Simulation summary

[r²SCAN] non-crystalline InGaZnO4 formed by cooling at 270 kelvin per picosecond, O atom (bonded to 3 In and 1 Zn at 1.98 to 2.33 Å), defect-free, quenched sample 1 (remark: such values missed their lab check; a learned potential made the glass): quadrupole coupling C_Q of ¹⁷O = 3.72 MHz, field-gradient asymmetry η = 0.43